First-principles data

Bi$_5$Hf$_4$Sb$_3$ [Fmm2, No. 42] was studied in BLYP (remark: doubtful: it includes the strain energy of another functional's geometry), where its alloy formation enthalpy from the P4/nmm parent compounds HfSb$_2$ and HfBi$_2$ equals 5.717 meV per atom.